compound  symmetry  method  ρ × λ (worst axis) [×10⁻¹⁶ Ω m²]
TaIrSi  P21/m  r²SCAN  67.6
Pt2CuSn4  R-3m  r²SCAN  23.7